First-principles data

CuBiSCl2 (space group Cmcm), +2% uniaxial strain along [100] | PBE+D3(BJ) (remark: doubtful) | hole mass (harmonic mean over directions) 1.154 m_e
hexagonal WSSe (space group P-6m2), (0001)-plane biaxial strain: +1.5% | GFN1-xTB (tight binding) | volume 18 Å³/atom
hexagonal MoFeCo2P2 (space group P-62m), +3% strain along the [0001] axis, no transverse cell relaxation | DFT (PBE) | net moment 0.4 μB/atom
monoclinic In3V3N8 (space group Pm) | DFT (PBE) | volume 15 Å³/atom